At the HSE06 level, N$_{O}$ in monoclinic hafnium(IV) oxide (O site, CN = 4 (Hf), d$_{avg}$ = 2.20 Å, M = 1 μB (q = 0), 0 μB (q = -1), metastable at q = 0) (remark: one charge is never the lowest (negative U); such values missed their lab check) shows a relaxation energy (charge 0, from the geometry of charge -1) of 1.10 eV, a Huang Rhys factor (charge 0, from the geometry of charge -1) of 34, an effective phonon energy (charge 0, along the 0/-1 configuration coordinate) of 27 meV, a relaxation energy (charge -1, from the geometry of charge 0) of 1.29 eV, a Huang Rhys factor (charge -1, from the geometry of charge 0) of 35 and an effective phonon energy (charge -1, along the 0/-1 configuration coordinate) of 32 meV.

According to HSE06, Ga on Si's site next to a vacancy of Si in diamond cubic Si in Fd-3m (net spin 0 μB at charge +1 and 1 μB at charge 0) (remark: such values missed their lab check) has a relaxation energy (charge +1, from the geometry of charge 0) of 0.16 eV, a Huang Rhys factor (charge +1, from the geometry of charge 0) of 12, an effective phonon energy (charge +1, along the +1/0 configuration coordinate) of 14 meV, a relaxation energy (charge 0, from the geometry of charge +1) of 0.17 eV, a Huang Rhys factor (charge 0, from the geometry of charge +1) of 14 and an effective phonon energy (charge 0, along the +1/0 configuration coordinate) of 12 meV.

According to HSE06, Ge on Si's site in beta-Si3N4 in P63/m (net spin 0 μB at charge 0 and 1 μB at charge -1) (remark: one charge is never the lowest (negative U); from an extrapolated curve; such values missed their lab check) has a relaxation energy (charge -1, from the geometry of charge 0) of 1.29 eV and a Huang Rhys factor (charge -1, from the geometry of charge 0) of 28.